[r²SCAN, from the optical spectrum] YHf2B6 (P6/mmm): plasma frequency of the conduction electrons = 4.63 eV
[r²SCAN+rVV10] cubic Sc2O3 (Ia-3): D_calc = 3.88 g cm⁻³, energy relative to competing phases = -886 meV per atom, cohesive energy of the solid = 7.31 eV per atom; vs lab value: density 3860 kg/m³ (cubic), cohesive energy 7.07 eV per atom (heats of formation)
[r²SCAN+rVV10] Ag7Te3Se (Cm): D_calc = 7.63 g cm⁻³, energy relative to competing phases = 45 meV per atom, cohesive energy of the solid = 2.99 eV per atom, DOS at EF = 0.39 per eV per atom
[r2SCAN meta-GGA] (1 1 1) Cu3TeS2 surface (C2/m) (remark: perhaps lowered by a distortion): E_surf = 0.2 J/m^2